DFT results

According to r2SCAN, a Ba_Al center in cubic AlGa₃P₄ (space group P4̄3m) (ordered alloy) (remark: this charge state isn't settled) has a dNN(Ba–P) at q = +2 of 2.93 angstrom, an off-centre displacement of the Ba atom at charge +2 of 1.00 angstrom, a dNN(Ba–P) at q = +1 of 2.76 angstrom and an off-centre displacement of the Ba atom at charge +1 of 0.91 angstrom.